Calculated properties

| Crystal | Space group | System | Theory | Remark | Substitution energy [eV] |
|---|---|---|---|---|---|
| LaIrSi$_3$ | I4mm | silicon-site germanium (5-fold site), 1 of 15 replaced | vdW-DF-cx | doubtful: it includes the strain energy of another functional's geometry | 0.2 |